- Mg₃Cu₂S₄ [#166], partner: Ag(001), face: (0 0 1): a learned potential, on a structure that it relaxed and DFT didn't work of adhesion to Ag(001) by a learned potential, on a structure that it relaxed and DFT didn't 1.21 J/m², wetting ratio with Ag(001) by a learned potential, on a structure that it relaxed and DFT didn't 0.46, energy of the interface with Ag(001) by a learned potential, on a structure that it relaxed and DFT didn't 0.87 J/m²